1. Pt3TiTe8 (P-3m1), neutral vacant Te site (site 1 of 4), 36-atom supercell, referenced to the pure elements: optB88-vdW (remark: doubtful: it includes the strain energy of another functional's geometry) E_f 1.74 eV
2. MnAuZn6 (P4/mmm): PBEsol elastic constant C13 105.9 GPa, elastic constant C33 138.9 GPa, elastic constant C44 63.78 GPa, largest atomic spin magnetic moment 3.021 μB, Hill-averaged Poisson ratio 0.342
3. In2Ti3Se6 (C2/m): v2-sregTM N(E) within ~0.4 eV of EF 0.575 states/eV per atom
4. BiScSr2O6 (P21/c), Ca substitutional on Sc, substitution level 1/4: PBEsol total spin moment per cell 0.998 μB, largest atomic spin magnetic moment 0.059 μB